First-principles data

Sr₂CdO₃ (I4/mmm, no. 139), under 8 GPa pressure / HSE06 / theoretical bandgap energy 3.1 eV
Ag₂TlInI₄ (P2/m, no. 10), fixed Na₂TlInI₄ cell / r2SCAN / average nearest-neighbor distance ⟨d_NN⟩ 3.285 angstrom / mean distance d_avg of the 6 nearest atoms from the Ag site 3.187 angstrom